Computed values

PBEsol gives ordered Sc₀.₈₇₅In₀.₁₂₅N (P2/m) (remark: doubtful) an electron effective mass of 0.26 m_e.

PBEsol gives ordered GaP₀.₅As₀.₅ (P3m1) an electron effective mass of 0.08 m_e.

PBEsol gives YSc2InN4 (Pmmm) (+3% biaxial strain in the (100) plane, other dimensions held) an electron effective mass of 0.28 m_e.

PBEsol gives HfGe5N8 (I-4) an electron effective mass of 0.22 m_e.

PBE predicts that orthorhombic zinc germanium nitride ([010] axis strained uniaxially by +1.5%) has an electron effective mass of 0.17 m_e.

PBEsol gives cubic perovskite calcium stannate (Pm3̄m) an electron effective mass of 0.22 m_e.

LDA predicts that GeSiO4 (Pmn21) has an electron effective mass of 0.37 m_e.

RPBE predicts that Ba2ZrSnO6 (Fm-3m) has an electron effective mass of 0.45 m_e.